Simulation summary

Crystal  Space group  Functional  Zirconium 4d occupation number per atom  Zr 4d-band center vs. EF (occupied states) [eV]  Copper 3d occupation number per atom  Cu 3d-band center vs. EF (occupied states) [eV]
Cu2Zr2Mg  P4/mbm, #127  r2SCAN meta-GGA  3.4  -1.80  9.6  -3.63